{"formula": "reaction RhCp(CO)2(g) + 25/2 O3(g) → Rh(s) + 5 CO2(g) + 2 CO(g) + 25/2 O2(g) + 5/2 H2O(g)", "xc": "RPBE//rev-vdW-DF2", "remark": "this method missed its lab check, putting depositions too far uphill", "reaction energy from total electronic energies [eV]": -43.07, "thermodynamic driving force as ΔG of reaction at 200 °C, each gas at 1 bar [eV]": -48.70, "thermodynamic driving force as ΔG of reaction at 300 °C, each gas at 1 bar [eV]": -49.90, "thermodynamic driving force as ΔG of reaction at 400 °C, each gas at 1 bar [eV]": -51.08}